Calculated properties

cubic YC (Fm-3m) by r2SCAN => volume 16.5 Å³ per atom